Task: estimate the r2SCAN result for cubic O₆ReSr₂V (Fm-3m, cubic).
Answer: total magnetic moment per atom 0.1 Bohr magnetons per atom

Q: What does SCAN give for monoclinic AlAs₄In₅PSb (Pm, monoclinic) (remark: doubtful: it includes the strain energy of another functional's geometry)?
A: The enthalpy of formation is -0.3 eV atom⁻¹.